Compound; Symmetry; Method; Result
Rb2U3O8(IO3)4; P-1; DFT-HSE06; "calculated minimum direct band gap 4.08 eV; calculated band gap including spin-orbit coupling 3.60 eV"
Au1 P1 Si1; P6₃mc; DFT-HSE06; calculated minimum direct band gap 1.62 eV
Br1 Rh1 S1; Pmmn; DFT-HSE06; calculated minimum direct band gap 0.80 eV
Au3 Ta1 Te4; P4̄3m; DFT-HSE06; calculated minimum direct band gap 1.97 eV